Calculations on C26H34N4 (P-1) with SCC-DFTB+LJ (tight binding) yield a computed lowest direct bandgap of 2.056 eV.
Calculations on InGaAl4As4P2 (Cm) with HSE06 yield a computed energy band gap of 1.9 eV.
Calculations on O8Pb5Sn (P-1) with r²SCAN+rVV10 yield a formation energy from the elements of -1.4 eV/atom.
With OFR2, we obtain for MnF3 (manganic fluoride) (Pm-3m) (spins antiparallel between neighbouring (001) planes) (remark: doubtful: it includes the strain energy of another functional's geometry) an energy difference ΔE with respect to the ferromagnetically initialised state of 88.54 meV per Mn atom.
Calculations on CdGaMgTi (Pmmm) with r2SCAN yield a transverse elastic wave velocity in the polycrystal of 2.993 km/s and an elastic Debye temperature θ_D of 379.0 K.
Calculations on LuSe4Ta (P2/c) (under 2 GPa pressure) with HSE06 yield a computed energy band gap of 1.1 eV.
With PET-OMat-S (machine-learned potential), we obtain for Ca4SeSr2Te5 (C2/m) (uniaxial ε_[010] = +2%, ε_⊥ = 0) a strain energy per atom of 2.661 meV per atom and an applied uniaxial stress (σ > 0 for tension) of 1.245 GPa.
With PET-MAD-S 1.6+D3(BJ) (machine-learned potential), we obtain for Cu2F6Ti (P-31m) a wavenumber of the lowest-lying optical phonon at the Brillouin zone centre (negative if imaginary) of 46.48 cm⁻¹.
Calculations on Ag2BrCl5V (I4mm) with r2SCAN yield a net magnetization of 0.1 μ_B/atom.
With PBEsol, we obtain for CaCdOS (P6_3mc) (with the lattice vectors of CaZnOS) a C33 of 133.8 GPa, a C44 of 23.98 GPa, a ν (Hill average) of 0.398, a v_L (polycrystal) of 5.568 km/s, a transverse elastic wave velocity in the polycrystal of 2.289 km/s and an elastic Debye temperature θ_D of 300.1 K.
With PBEsol, we obtain for Hg5ZnSe5Te (P3) (+2% biaxial strain in the (0001) plane) an atomic volume of 29 Å3/atom.
Calculations on ZrSi2 (zirconium disilicide) (Cmcm) (under 15 GPa pressure) with PBEsol yield a computed energy band gap of 0.0 eV. In the lab, ZrSi2 (Cmcm) at ambient pressure shows a band gap of 0 eV (metallic, no gap).
With rMS-RPBEl, we obtain for CdInSbSe (R3m) a formation energy from the elements of -0.3 eV/atom.
Calculations on Ca2HfO6Ti (I4/m) (+2.4% uniaxial deformation along [100]) with PBEsol+U yield a strain energy per atom of 4.534 meV per atom and an applied uniaxial stress (σ > 0 for tension) of 5.005 GPa.
With HSE06, we obtain for HfNi2Si4Zr (P4mm) (under 4 GPa pressure) an atomic volume of 15 Å3/atom.
With HSE12s+SOC, we obtain for LuN2OTa (P4mm) (under 10 GPa pressure) a computed lowest direct bandgap of 2.236 eV, a hole effective mass (harmonic mean over directions) of 0.436 m_0, a polycrystalline shear modulus in the Voigt-Reuss-Hill approximation of 53.41 GPa, a Hill Young's modulus E_H of 146.9 GPa, a C11 of 361.8 GPa and a C12 of 154.4 GPa.